First-principles data

Calculations on ZrRhPdAu [Pmmm] with r2SCAN yield a unit-cell edge length a of 3.827 Å, a b-axis length of 4.020 Å, a c of 4.233 Å, a crystal density of 12.69 g cm⁻³, an average nearest-neighbor distance of 2.775 Å and a d_min(Zr–first shell) of 2.775 Å.

With rMS-RPBEl, we obtain for rhombohedral Bi₄Se₃ [R3̄m] (lattice fixed to that of Sb₄Se₃) a calculated band-gap energy of 0.00 eV.

With HSE06, we obtain for tetragonal BaIr₂P₂ [I4/mmm] (remark: doubtful: it includes the strain energy of another functional's geometry) a formation energy from the elements of -1.00 eV atom⁻¹.

Calculations on tetragonal Cs₂GeF₂Cl₄ [I4/mmm] (P = 4 GPa) with HSE06+BSE yield an Eb (lowest direct exciton) of 1.243 eV and a 589 nm refractive index with excitonic contributions included of 1.811.

Calculations on tetragonal Y₂AsN [P4/mmm] (P = 10 GPa) with r2SCAN+rVV10 yield a mean atomic volume of 18.3 Å^3/atom.

With HSE06, we obtain for ZrBiSe [Immm] a mean atomic volume of 24.6 Å^3/atom.

With MACE-MPA-0 (machine-learned potential), we obtain for rhombohedral AuAlS₂ [R3̄m] a polycrystalline shear modulus in the Voigt-Reuss-Hill approximation of 30.99 GPa, an E_VRH of 82.55 GPa, a C11 of 105.8 GPa, a C12 of 44.24 GPa, a C13 of 54.17 GPa and a C33 of 295.7 GPa.

Calculations on CaGeO3 perovskite [Pnma] (-2.25% biaxial strain in the (100) plane, other dimensions held) with GW (G0W0@HSE06) yield a calculated minimum direct energy gap of 5.810 eV.